First-principles data

[bond-order (force field)] Cd4Se3Te [P3m1], +1.5% uniaxial strain along [0001] (remark: without LO-TO splitting): highest-frequency Γ mode without LO–TO splitting = 219 cm^-1
[r2SCAN] zinc-blende InP: directionally averaged hole effective mass (harmonic mean) = 0.171 m0 [lab value: hole mass 0.64 m_e]
[HSE06@PBE] Cd₃HgTe₄ [Cm], -0.5% (010) biaxial strain: calculated min. direct gap = 1.023 eV [lab value: Cd0.75Hg0.25Te (alloy, F-43m): optical gap 1.15 eV (film, electrodeposited as x = 0.72, annealed at 300 C with Hg loss, optical absorption)]
[PBEsol+D3(BJ)] MgSiN₂ [R3m]: calculated bandgap energy = 1.60 eV [lab value: MgSiN2 (Pna21): band gap 5.6 eV (X-ray emission and absorption)]
[r²SCAN+SOC] NaLaZr₂O₆ [P4/mmm], external pressure of 12 GPa: V/N = 13.1 Å3/atom
[PBE] GdYN2 [P-6m2]: calculated bandgap energy = 0.22 eV
[PBEsol] Mg3SeTe2 [P3m1], -1% biaxial strain in the (0001) plane: strain perpendicular to the (0001) plane = 0.844 %
[SevenNet-0 (machine-learned potential)] FeCoB2 [Amm2], +1% uniaxial strain along [100]: V/N = 7.9 Å3/atom